Computed values

Calculations on CoBe2S3 in I-4m2 with r2SCANh yield a maximum local magnetic moment of 2.38 μ_B, a saturation magnetization of 0.00 T and an energy change from FM to the most stable non-FM ordering of -90 meV per magnetic atom.
Calculations on CoSrO2 in P4/nmm with DFT-r2SCAN yield a maximum local magnetic moment of 2.33 μ_B, a saturation magnetization of 0.00 T and an energy change from FM to the most stable non-FM ordering of -134 meV per magnetic atom.
With r2SCAN+U, we obtain for FeF3 in R32 a maximum local magnetic moment of 4.08 μ_B, a saturation magnetization of 0.00 T and an energy change from FM to the most stable non-FM ordering of -133 meV per magnetic atom. When FeF3 (R-3c) is measured, the saturation magnetisation is 0.004 T (300 K, weak net moment of antiferromagnet). When FeF3 (pyrochlore, Fd-3m) is measured, the ordered moment is 3.32 μB (for Fe, neutron diffraction).
With DFT-r2SCAN, we obtain for Co7Mn4Si4 in P-43m a maximum local magnetic moment of 3.11 μ_B, a saturation magnetization of 1.26 T and a magnitude of the spin polarisation P at the Fermi energy of 26 %.